DFT results

## AuFeSr2S4 [#123]
r2SCAN results
maximum local magnetic moment: 3.10 μB
μ_0M_s: 0.00 T
abs((N_↑ − N_↓)/(N_↑ + N_↓)) at E_F: 0.00 %
energy gain of the FM state over the most stable alternative spin configuration: -14 meV per magnetic atom

## SnGa2Fe [#81]
r2SCAN results
remark: the magnetic order is undecided
maximum local magnetic moment: 2.75 μB
μ_0M_s: 0.36 T
abs((N_↑ − N_↓)/(N_↑ + N_↓)) at E_F: 11 %
energy gain of the FM state over the most stable alternative spin configuration: 2 meV per magnetic atom

## Fe2GaCrO6 [Cm]
r2SCAN results
maximum local magnetic moment: 3.84 μB
μ_0M_s: 0.33 T
energy gain of the FM state over the most stable alternative spin configuration: -214 meV per magnetic atom

## HfLa2O4 [#156]
r2SCAN results
remark: the magnetic order is undecided
maximum local magnetic moment: 0.18 μB
μ_0M_s: 0.02 T
abs((N_↑ − N_↓)/(N_↑ + N_↓)) at E_F: 28 %
energy gain of the FM state over the most stable alternative spin configuration: 3 meV per magnetic atom

## Be3Pt4Co [#123]
r2SCAN results
maximum local magnetic moment: 2.26 μB
μ_0M_s: 0.31 T
abs((N_↑ − N_↓)/(N_↑ + N_↓)) at E_F: 28 %
energy gain of the FM state over the most stable alternative spin configuration: 13 meV per magnetic atom

## Co2MnP [#225]
r2SCAN results
maximum local magnetic moment: 3.35 μB
μ_0M_s: 1.61 T
abs((N_↑ − N_↓)/(N_↑ + N_↓)) at E_F: 100 %
energy gain of the FM state over the most stable alternative spin configuration: 189.2 meV per magnetic atom

## NiTl2GeO5 [#2]
r2SCAN+U results
maximum local magnetic moment: 1.67 μB

## ZnHfSr2 [#129]
r2SCAN results
maximum local magnetic moment: 0.02 μB
μ_0M_s: 0.01 T
abs((N_↑ − N_↓)/(N_↑ + N_↓)) at E_F: 14 %

## CrRuTe3 [Pmn21]
r2SCAN+rVV10 results
remark: the magnetic order is undecided
maximum local magnetic moment: 3.78 μB
μ_0M_s: 0.40 T
abs((N_↑ − N_↓)/(N_↑ + N_↓)) at E_F: 72 %
energy gain of the FM state over the most stable alternative spin configuration: 0.0 meV per magnetic atom

## Fe4AgF14 [#2]
r2SCAN+U results
maximum local magnetic moment: 4.06 μB
μ_0M_s: 0.00 T
energy gain of the FM state over the most stable alternative spin configuration: -131 meV per magnetic atom

## CoScVS4 [P4122]
r2SCAN+rVV10 results
maximum local magnetic moment: 2.29 μB
energy gain of the FM state over the most stable alternative spin configuration: -92 meV per magnetic atom

## Cr3Mn2O10 [#136]
r2SCAN+U results
remark: the magnetic order is undecided
maximum local magnetic moment: 2.57 μB
μ_0M_s: 0.00 T
abs((N_↑ − N_↓)/(N_↑ + N_↓)) at E_F: 0.00 %
energy gain of the FM state over the most stable alternative spin configuration: -1.6 meV per magnetic atom

## RhMnBiSe4 [#62]
r2SCAN+rVV10 results
maximum local magnetic moment: 4.30 μB
μ_0M_s: 0.00 T
energy gain of the FM state over the most stable alternative spin configuration: -29 meV per magnetic atom

## OsCrNi2O6 [#148]
r2SCAN+U results
maximum local magnetic moment: 2.36 μB
μ_0M_s: 0.45 T
energy gain of the FM state over the most stable alternative spin configuration: -129 meV per magnetic atom

## CoPd5Ge3 [R3m]
r2SCAN results
maximum local magnetic moment: 1.45 μB
μ_0M_s: 0.12 T
abs((N_↑ − N_↓)/(N_↑ + N_↓)) at E_F: 26 %
energy gain of the FM state over the most stable alternative spin configuration: 8 meV per magnetic atom

## AgCoSe2O6 [#146]
r2SCAN+U results
maximum local magnetic moment: 1.84 μB
μ_0M_s: 0.00 T